First-principles data

ZrRuRhPt (Pmmm) | DFT-r2SCAN | reflectance (450 nm) 56 % | reflectance (550 nm) 50 % | reflectance (633 nm) 55 % | reflectance (650 nm) 58 %
Cs2HoYSe4 (P2/m) | r2SCAN+rVV10 | electron density of states mass 1.1 m_e | effective density of conduction states at 300 K 2.9e+19 per cm³ | distance to the next conduction band 0.00 eV | hole mass 0.74 m_e | hole density of states mass 1.5 m_e | effective density of valence states at 300 K 4.4e+19 per cm³
CaLa2NiPt8 (R-3m) | DFT-r2SCAN | volume 18.7 Å³/atom
Ba4MnSb4 (P42/nmc) | r2SCAN+rVV10 | mean Bader basin volume (Ba) 31.3 Å³ | mean Bader basin volume (Mn) 15.9 Å³ | mean Bader basin volume (Sb) 53.8 Å³